At the DFT (r2SCAN) level, Ba2ScPd4Sb3 in P-4m2 shows an imaginary part of the interband dielectric function at 0.5 eV of 41, an imaginary part of the interband dielectric function at 0.75 eV of 29, an imaginary part of the interband dielectric function at 1 eV of 20, an imaginary part of the interband dielectric function at 1.25 eV of 16, an imaginary part of the interband dielectric function at 1.5 eV of 16 and an imaginary part of the interband dielectric function at 2 eV of 9.5.
At the DFT (r2SCAN) level, LaZrNi2As2 in P-3m1 shows an imaginary part of the interband dielectric function at 0.5 eV of 23, an imaginary part of the interband dielectric function at 0.75 eV of 20, an imaginary part of the interband dielectric function at 1 eV of 17, an imaginary part of the interband dielectric function at 1.25 eV of 17, an imaginary part of the interband dielectric function at 1.5 eV of 13 and an imaginary part of the interband dielectric function at 2 eV of 14.
At the DFT (r2SCAN) level, Ta5CrFe4 in P4/mmm shows an imaginary part of the interband dielectric function at 0.5 eV of 72, an imaginary part of the interband dielectric function at 0.75 eV of 33, an imaginary part of the interband dielectric function at 1 eV of 28, an imaginary part of the interband dielectric function at 1.25 eV of 31, an imaginary part of the interband dielectric function at 1.5 eV of 29 and an imaginary part of the interband dielectric function at 2 eV of 28.
At the DFT (r2SCAN) level, Pd4Pt4Te in I4/mmm shows an imaginary part of the interband dielectric function at 3 eV of 12 and an imaginary part of the interband dielectric function at 5 eV of 5.1.
According to r²SCAN+rVV10, Sr4GaAs4 in P42/nmc has an imaginary part of the interband dielectric function at 3 eV of 6.9 and an imaginary part of the interband dielectric function at 5 eV of 8.5.
According to DFT (r2SCAN), Zr2CuIn in I4/mmm has an imaginary part of the interband dielectric function at 3 eV of 15 and an imaginary part of the interband dielectric function at 5 eV of 11.
At the DFT (r2SCAN) level, Sc6Se2S3 in C2/m shows an imaginary part of the interband dielectric function at 0.5 eV of 78, an imaginary part of the interband dielectric function at 0.75 eV of 46, an imaginary part of the interband dielectric function at 1 eV of 28, an imaginary part of the interband dielectric function at 1.25 eV of 18, an imaginary part of the interband dielectric function at 1.5 eV of 19 and an imaginary part of the interband dielectric function at 2 eV of 12.
According to DFT (r2SCAN), ZrNi5P2 in Immm has an imaginary part of the interband dielectric function at 3 eV of 13 and an imaginary part of the interband dielectric function at 5 eV of 7.7.
According to DFT (r2SCAN), Y2PtZn2 in C2/m has an imaginary part of the interband dielectric function at 0.5 eV of 80, an imaginary part of the interband dielectric function at 0.75 eV of 48, an imaginary part of the interband dielectric function at 1 eV of 36, an imaginary part of the interband dielectric function at 1.25 eV of 28, an imaginary part of the interband dielectric function at 1.5 eV of 22 and an imaginary part of the interband dielectric function at 2 eV of 13.
At the DFT (r2SCAN) level, Fe3GaC in R-3m shows an imaginary part of the interband dielectric function at 3 eV of 12 and an imaginary part of the interband dielectric function at 5 eV of 11.
According to DFT (r2SCAN), LiSrPdP2 in I-4m2 has an imaginary part of the interband dielectric function at 3 eV of 6.6 and an imaginary part of the interband dielectric function at 5 eV of 7.0.
At the DFT (r2SCAN) level, Cu3GaS4 in I-42m shows an imaginary part of the interband dielectric function at 3 eV of 0.27 and an imaginary part of the interband dielectric function at 5 eV of 4.4.